First-principles data

Co₁₂Mo₂WTa [P6̄m2, no. 187] ((0001) in-plane biaxial strain of +2%) was studied in optPBE-vdW, where its net magnetic moment μ equals 0.22 μ_B/atom.

BiPd [Pmma, no. 51] was studied in rev-vdW-DF2, where its density ρ equals 11.49 g/cc, its average nearest-neighbor distance equals 2.773 angstrom, its unit cell dimension a equals 5.768 angstrom, its b-axis length equals 4.181 angstrom, its unit-cell edge length c equals 7.558 angstrom and its Pd-site bond distance averaged over the first neighbor shell equals 2.992 angstrom. In experiments on BiPd (sobolevskite, P63/mmc), the density is 11.88 g/cm³ (X-ray density).

AuGe4 [Ccce] (+2.4% biaxial strain in the (010) plane, other dimensions held) was studied in optB88-vdW, where its density of states within about 0.2 eV of the Fermi energy equals 0.429 states/eV per atom.

Al₄Ni₂CoPt [Amm2, no. 38] was studied in PET-OMat-S (machine-learned potential), where its Hill-averaged shear modulus GH equals 59.99 GPa, its VRH-averaged elastic modulus E equals 160.6 GPa, its Poisson's ratio νH in the Hill approximation equals 0.338, its longitudinal wave speed cL in a polycrystal equals 5.582 km/s, its aggregate shear-wave velocity VS equals 2.759 km/s and its Debye characteristic temperature from elastic data equals 396.0 K.